Computed values

* wurtzite GaN (P63mc), Fe on Ga's site next to Li on Ga's site, charge -2, spin 5/2, about Cs symmetry, nucleus: Ga with 4 N at 1.88 to 1.98 Å, 3.15 Å from the atom with the most spin, mean of 2 alike: HSE06 (remark: the isotropic part lacks core polarization) ⁶⁹Ga A-tensor eigenvalue of least magnitude 4.71 MHz, ⁶⁹Ga principal hyperfine coupling constant (second largest in magnitude) 5.38 MHz, largest-magnitude principal value of the ⁶⁹Ga hyperfine tensor 7.56 MHz